Calculated properties

ZnCd2S3 (#36), point defect H_i / r²SCAN+rVV10, against HSE06's band edges / interstitial hydrogen donor depth E_C − E_D 0.55 eV / acceptor energy level E_A measured from the top of the valence band 1.99 eV / distance of the deepest charge transition level from the closer band edge 0.55 eV
SnO5S (#15), point defect H_i / r²SCAN, against HSE06's band edges / interstitial hydrogen donor depth E_C − E_D 1.24 eV / distance of the deepest charge transition level from the closer band edge 1.24 eV
PdLi2H6 (#225), point defect H_i / r²SCAN+rVV10, against HSE06's band edges / interstitial hydrogen donor depth E_C − E_D 0.41 eV / acceptor energy level E_A measured from the top of the valence band 2.55 eV / distance of the deepest charge transition level from the closer band edge 0.41 eV
KCaBr3 (potassium calcium bromide) (#63), point defect H_i / r²SCAN, against HSE06's band edges / interstitial hydrogen donor depth E_C − E_D 2.52 eV / acceptor energy level E_A measured from the top of the valence band 3.18 eV / distance of the deepest charge transition level from the closer band edge 2.52 eV